With r²SCAN, we obtain for a Ga atom (with a share of the trapped electrons; neighbours O at 1.90, 1.93 and 1.97 Å; nearest metal Ga at 2.50 Å; 1.87 Å from the defect) at an O vacancy holding one H (charge -1; as H on metal; the missing O was bonded to 3 Ga; nearest metals Ga at 1.7 Å, Ga at 1.9 Å, Ga at 2.1 Å, Ga at 3.1 Å and Ga at 3.3 Å) in Ga₂O₃ in the amorphous phase (remark: not checked against measurements; a learned potential made the glass; metals trap two of the electrons; includes a lasting rearrangement of the glass; without the cell's charged background, about 0.2 eV higher per unit of positive charge; with the core hole its sign may differ) a Ga 1s binding energy shift in the initial-state approximation, relative to the Ga mean in the pristine film of 0.19 eV and a Ga 1s binding energy shift in the initial-state approximation, relative to the same atom without the defect of 0.39 eV.
Calculations on a Ga atom (bonded to 5 O; 3.88 Å from the defect) at interstitial H (charge +1; as a hydroxyl; nearest metals Zn at 2.5 Å, In at 2.7 Å, In at 2.8 Å, In at 2.8 Å and In at 3.4 Å) in In-Ga-Zn oxide (amorphous, 10:1:1 metal atomic ratio) with r²SCAN (remark: not checked against measurements; a learned potential made the glass; without the cell's charged background, about 0.2 eV higher per unit of positive charge; with the core hole its sign may differ) yield a Ga 1s binding energy shift in the initial-state approximation, relative to the Ga mean in the pristine film of 0.12 eV and a Ga 1s binding energy shift in the initial-state approximation, relative to the same atom without the defect of -0.03 eV.
Calculations on a Ga atom (bonded to 4 O; 3.71 Å from the defect) at an O vacancy holding one H (charge +1; as H on metal; the missing O was bonded to 3 Ga; nearest metals Ga at 1.8 Å, Ga at 2.1 Å, Ga at 2.9 Å, Ga at 3.1 Å and Ga at 3.7 Å) in amorphous Ga-Zn oxide (Ga:Zn = 5:1) with r²SCAN (remark: not checked against measurements; a learned potential made the glass; includes a lasting rearrangement of the glass; without the cell's charged background, about 0.2 eV higher per unit of positive charge; with the core hole its sign may differ) yield a Ga 1s binding energy shift in the initial-state approximation, relative to the Ga mean in the pristine film of -0.09 eV and a Ga 1s binding energy shift in the initial-state approximation, relative to the same atom without the defect of -0.11 eV.
With r²SCAN, we obtain for a Ga atom (bonded to 6 O; to 5 O without the defect; 2.32 Å from the defect) at interstitial H (charge -1; as a hydroxyl; nearest metals Ga at 2.3 Å, In at 2.6 Å, In at 2.7 Å, Ga at 2.7 Å and Ga at 2.7 Å) in amorphous In-Ga-O with In:Ga = 1:1 (remark: not checked against measurements; a learned potential made the glass; metals trap two of the electrons, and in HSE06 such forms are almost never as stable as charge +1; includes a lasting rearrangement of the glass; without the cell's charged background, about 0.2 eV higher per unit of positive charge; with the core hole its sign may differ) a Ga 1s binding energy shift in the initial-state approximation, relative to the Ga mean in the pristine film of -0.39 eV and a Ga 1s binding energy shift in the initial-state approximation, relative to the same atom without the defect of -0.26 eV.
With r²SCAN, we obtain for a Ga atom (bonded to 4 O and 1 H; to 4 O without the defect; 1.96 Å from the defect) at interstitial H (charge -1; as H on metal; nearest metals Ga at 1.6 Å, Ga at 2.0 Å, Ga at 2.9 Å, In at 3.0 Å and Zn at 3.3 Å) in amorphous In-Ga-Zn oxide (In:Ga:Zn = 1:3:6) (remark: not checked against measurements; a learned potential made the glass; usually not the lowest form at this charge; without the cell's charged background, about 0.2 eV higher per unit of positive charge; with the core hole its sign may differ) a Ga 1s binding energy shift in the initial-state approximation, relative to the Ga mean in the pristine film of 0.03 eV and a Ga 1s binding energy shift in the initial-state approximation, relative to the same atom without the defect of -0.05 eV.
Calculations on a Ga atom (with a share of the trapped electrons; neighbours O at 1.87, 1.90 and 1.93 Å; nearest metal Zn at 2.69 Å; 1.65 Å from the defect) at an O vacancy (charge 0; the missing O was bonded to 1 In, 1 Ga and 1 Zn; nearest metals Ga at 1.7 Å, Zn at 1.7 Å, In at 2.2 Å, In at 3.0 Å and Zn at 3.3 Å) in In-Ga-Zn oxide (amorphous, 2:1:3 metal atomic ratio) with r²SCAN (remark: not checked against measurements; a learned potential made the glass; with the core hole its sign may differ) yield a Ga 1s binding energy shift in the initial-state approximation, relative to the Ga mean in the pristine film of 0.08 eV and a Ga 1s binding energy shift in the initial-state approximation, relative to the same atom without the defect of 0.22 eV.
With r²SCAN, we obtain for a Ga atom (bonded to 4 O; 2.78 Å from the defect) at an O vacancy holding one H (charge -1; as H on metal; the missing O was bonded to 1 In, 2 Ga and 1 Zn; nearest metals Zn at 2.1 Å, In at 2.2 Å, Ga at 2.2 Å, Ga at 2.8 Å and Zn at 3.1 Å) in amorphous In-Ga-Zn oxide (In:Ga:Zn = 1:4:1) (remark: not checked against measurements; a learned potential made the glass; it may ionize in a larger cell; metals trap two of the electrons, and in HSE06 such forms are almost never as stable as charge +1; without the cell's charged background, about 0.2 eV higher per unit of positive charge; with the core hole its sign may differ) a Ga 1s binding energy shift in the initial-state approximation, relative to the Ga mean in the pristine film of 0.41 eV and a Ga 1s binding energy shift in the initial-state approximation, relative to the same atom without the defect of 0.21 eV.
With r²SCAN, we obtain for a Ga atom (bonded to 4 O; 3.38 Å from the defect) at an O vacancy (charge 0; the missing O was bonded to 2 Ga and 1 Zn; nearest metals Zn at 1.5 Å, Ga at 1.6 Å, Ga at 1.8 Å, Ga at 3.1 Å and Ga at 3.3 Å) in amorphous Ga-Zn oxide (Ga:Zn = 2:1) (remark: not checked against measurements; a learned potential made the glass; with the core hole its sign may differ) a Ga 1s binding energy shift in the initial-state approximation, relative to the Ga mean in the pristine film of -0.37 eV and a Ga 1s binding energy shift in the initial-state approximation, relative to the same atom without the defect of -0.08 eV.
Calculations on a Ga atom (bonded to 4 O; 3.70 Å from the defect) at an O vacancy (charge 0; the missing O was bonded to 3 Ga; nearest metals Ga at 1.5 Å, Ga at 1.8 Å, Ga at 2.4 Å, Ga at 2.9 Å and In at 3.6 Å) in amorphous In-Ga oxide (In:Ga = 1:5) with r²SCAN (remark: not checked against measurements; a learned potential made the glass; with the core hole its sign may differ) yield a Ga 1s binding energy shift in the initial-state approximation, relative to the Ga mean in the pristine film of 0.05 eV and a Ga 1s binding energy shift in the initial-state approximation, relative to the same atom without the defect of 0.04 eV.
With r²SCAN, we obtain for a Ga atom (bonded to 4 O; 3.14 Å from the defect) at interstitial H (charge -1; as a hydroxyl; nearest metals Ga at 2.5 Å, Ga at 2.6 Å, In at 2.8 Å, In at 3.0 Å and In at 3.1 Å) in amorphous In-Ga-O with In:Ga = 1:2 (remark: not checked against measurements; a learned potential made the glass; metals trap two of the electrons, and in HSE06 such forms are almost never as stable as charge +1; includes a lasting rearrangement of the glass; without the cell's charged background, about 0.2 eV higher per unit of positive charge; with the core hole its sign may differ) a Ga 1s binding energy shift in the initial-state approximation, relative to the Ga mean in the pristine film of 0.09 eV and a Ga 1s binding energy shift in the initial-state approximation, relative to the same atom without the defect of 0.25 eV.
Calculations on a Ga atom (bonded to 4 O; 2.53 Å from the defect) at interstitial H (charge -1; as a hydroxyl; nearest metals Ga at 2.2 Å, Ga at 2.5 Å, Zn at 2.6 Å, Zn at 2.6 Å and Zn at 2.9 Å) in amorphous Ga-Zn-O with Ga:Zn = 1:5 with r²SCAN (remark: not checked against measurements; a learned potential made the glass; it may ionize in a larger cell; metals trap two of the electrons, and in HSE06 such forms are almost never as stable as charge +1; without the cell's charged background, about 0.2 eV higher per unit of positive charge; with the core hole its sign may differ) yield a Ga 1s binding energy shift in the initial-state approximation, relative to the Ga mean in the pristine film of -0.22 eV and a Ga 1s binding energy shift in the initial-state approximation, relative to the same atom without the defect of -0.37 eV.
With r²SCAN, we obtain for a Ga atom (bonded to 5 O; 3.53 Å from the defect) at an O vacancy (charge 0; the missing O was bonded to 2 In and 1 Ga; nearest metals In at 1.7 Å, Ga at 1.9 Å, In at 2.4 Å, In at 3.4 Å and In at 3.4 Å) in amorphous In-Ga-O with In:Ga = 2:1 (remark: not checked against measurements; a learned potential made the glass; it may ionize in a larger cell; with the core hole its sign may differ) a Ga 1s binding energy shift in the initial-state approximation, relative to the Ga mean in the pristine film of 0.10 eV and a Ga 1s binding energy shift in the initial-state approximation, relative to the same atom without the defect of 0.06 eV.
Calculations on a Ga atom (bonded to 4 O; 3.38 Å from the defect) at interstitial H (charge +1; as a hydroxyl; nearest metals Ga at 2.5 Å, In at 2.6 Å, Ga at 2.7 Å, In at 2.9 Å and Ga at 2.9 Å) in In-Ga-Zn oxide (amorphous, 2:3:1 metal atomic ratio) with r²SCAN (remark: not checked against measurements; a learned potential made the glass; without the cell's charged background, about 0.2 eV higher per unit of positive charge; with the core hole its sign may differ) yield a Ga 1s binding energy shift in the initial-state approximation, relative to the Ga mean in the pristine film of 0.01 eV and a Ga 1s binding energy shift in the initial-state approximation, relative to the same atom without the defect of -0.02 eV.
With r²SCAN, we obtain for a Ga atom (with a share of the trapped electrons; neighbours O at 1.88, 1.89 and 1.98 Å; nearest metal Ga at 2.54 Å; 4.27 Å from the defect) at an O vacancy holding one H (charge -1; as H on metal; the missing O was bonded to 2 In and 2 Ga; nearest metals Ga at 1.7 Å, Ga at 1.9 Å, In at 2.9 Å, In at 3.4 Å and In at 3.4 Å) in In-Ga-Zn oxide (amorphous, 3:2:1 metal atomic ratio) (remark: not checked against measurements; a learned potential made the glass; it may ionize in a larger cell; metals trap two of the electrons, and in HSE06 such forms are almost never as stable as charge +1; includes a lasting rearrangement of the glass; without the cell's charged background, about 0.2 eV higher per unit of positive charge; with the core hole its sign may differ) a Ga 1s binding energy shift in the initial-state approximation, relative to the Ga mean in the pristine film of 0.01 eV and a Ga 1s binding energy shift in the initial-state approximation, relative to the same atom without the defect of 0.45 eV.
Calculations on a Ga atom (bonded to 4 O; 2.71 Å from the defect) at interstitial H (charge -1; as H on metal; nearest metals Ga at 1.6 Å, Zn at 1.7 Å, Zn at 2.7 Å, Ga at 2.7 Å and Ga at 3.2 Å) in amorphous Ga-Zn-O with Ga:Zn = 1:1 with r²SCAN (remark: not checked against measurements; a learned potential made the glass; usually not the lowest form at this charge; includes a lasting rearrangement of the glass; without the cell's charged background, about 0.2 eV higher per unit of positive charge; with the core hole its sign may differ) yield a Ga 1s binding energy shift in the initial-state approximation, relative to the Ga mean in the pristine film of -0.12 eV and a Ga 1s binding energy shift in the initial-state approximation, relative to the same atom without the defect of -0.64 eV.
With r²SCAN, we obtain for a Ga atom (bonded to 4 O; 2.78 Å from the defect) at an O vacancy with one H 2.5 Å away (charge -1; as H on metal; the missing O was bonded to 2 In and 2 Zn; the metals nearest to the vacant site are In at 1.7 Å, Zn at 1.8 Å, In at 2.1 Å, Zn at 2.3 Å and Ga at 3.4 Å) in a-InGaZnO₄ at a low density of 5.24 g/cm³ (remark: not checked against measurements; a learned potential made the glass; it may ionize in a larger cell; metals trap two of the electrons, and in HSE06 such forms are almost never as stable as charge +1; without the cell's charged background, about 0.2 eV higher per unit of positive charge; with the core hole its sign may differ) a Ga 1s binding energy shift in the initial-state approximation, relative to the Ga mean in the pristine film of 0.02 eV and a Ga 1s binding energy shift in the initial-state approximation, relative to the same atom without the defect of 0.11 eV.
Calculations on a Ga atom (bonded to 4 O; 3.98 Å from the defect) at interstitial H (charge -1; as H on metal; nearest metals Zn at 1.6 Å, In at 1.9 Å, In at 3.0 Å, In at 3.4 Å and In at 3.5 Å) in amorphous In-Ga-Zn oxide (In:Ga:Zn = 3:1:1) with r²SCAN (remark: not checked against measurements; a learned potential made the glass; usually not the lowest form at this charge; without the cell's charged background, about 0.2 eV higher per unit of positive charge; with the core hole its sign may differ) yield a Ga 1s binding energy shift in the initial-state approximation, relative to the Ga mean in the pristine film of -0.40 eV and a Ga 1s binding energy shift in the initial-state approximation, relative to the same atom without the defect of -0.35 eV.
Calculations on a Ga atom (bonded to 5 O; to 4 O without the defect; 3.19 Å from the defect) at an O vacancy (charge 0; the missing O was bonded to 1 Ga and 3 Zn; nearest metals Zn at 1.4 Å, Zn at 1.8 Å, Zn at 1.8 Å, Ga at 3.2 Å and Zn at 3.2 Å) in amorphous Ga-Zn-O with Ga:Zn = 1:2 with r²SCAN (remark: not checked against measurements; a learned potential made the glass; includes a lasting rearrangement of the glass; with the core hole its sign may differ) yield a Ga 1s binding energy shift in the initial-state approximation, relative to the Ga mean in the pristine film of 0.20 eV and a Ga 1s binding energy shift in the initial-state approximation, relative to the same atom without the defect of 0.37 eV.